DFT results

MnNi2Zn in Pmmm, #47 | GGA-PBE | lattice constant a: 2.789 Å | lattice constant b: 3.186 Å | lattice constant c: 5.488 Å | density: 8.092 g/cm³ | mean distance to the nearest neighbour: 2.520 Å
fluorite-type LuH2 | r²SCAN | lattice constant a: 4.993 Å | density: 9.445 g/cm³ | mean distance to the nearest neighbour: 2.162 Å | shortest distance from Lu to its first shell of neighbours: 2.162 Å | longest distance from Lu to its first shell of neighbours: 2.162 Å [experiment: a = 5.034 Å (fluorite, 298 K), density = 9.22 g/cm³ (fluorite)]